Within r2SCAN, Ni₄Mn₃Fe₂Si₃O₁₆ in R3m is found to have a bulk modulus of 200 GPa.
Fe₂SBr₂ in C2/m was studied in r2SCAN, where its volume equals 21.4 Å³ per atom.
LaCr₃As₃ in Pnma was studied in r²SCAN+rVV10, where its volume equals 19.5 Å³ per atom.
Within r²SCAN+U+rVV10, Co2HfSnO6 in Pmn21 is found to have a density of 7.09 g/cm³ and an energy above competing phases of 38 meV/atom.
TiV₂O₄ in Ama2 was studied in r²SCAN+U, where its density equals 4.64 g/cm³ and its energy above competing phases equals 68 meV/atom.
CaOs₂O₆ in Pnma was studied in r2SCAN, where its formation energy equals -1.70 eV per atom.
Ag₂ZnIn in Pmmn was studied in r²SCAN+rVV10, where its bulk modulus equals 93 GPa.
Mn2Ni2SbAs in F-43m was studied in r2SCAN, where its formation energy equals -0.38 eV per atom.
Zn₄SiN₄ in Pnma was studied in r2SCAN, where its net magnetic moment equals 0.00 μB per atom.
cubic potassium hexachlororhenate was studied in r²SCAN+rVV10, where its largest atomic moment equals 1.81 μB, its magnetisation equals 0.00 T and its lead of parallel spins over the best other order equals -18 meV per magnetic atom. Experiment gives it an ordered moment of 2.6 μB (for Re, neutron diffraction).
Within r²SCAN+rVV10, CuSnP in Pnma is found to have a density of 6.16 g/cm³, an energy above competing phases of 56 meV/atom, a cohesive energy of 3.76 eV/atom and a states at Fermi level of 0.04 per eV per atom.
Within r²SCAN+rVV10, ZrTiS6 in Pm is found to have a density of 3.48 g/cm³, an energy above competing phases of 17 meV/atom and a cohesive energy of 4.95 eV/atom.